GaMe3 adsorbed on amorphous SiO2 with 4.1 F per nm², coverage 0.69 per nm², intact / rev-vdW-DF2//r2SCAN+rVV10 (remark: not checked against measurements; one small patch, and a learned potential made the glass; the surface is metastable, as it has a lower form) / adsorption energy (negative if bound): -0.44 eV